Computed values

According to DFT-r2SCAN, Si substituting for Sb (next to 3 Al and 1 Ga) in Ga5Al3Sb8 in Cmm2 (1 in 16) has an energy of substitution of 1.14 eV.
At the HISS+SOC level, F6RaSn(11-20) in R-3 (7.6 Å film) (remark: doubtful: it includes the strain energy of another functional's geometry) shows a surface energy of 0.20 J m-2.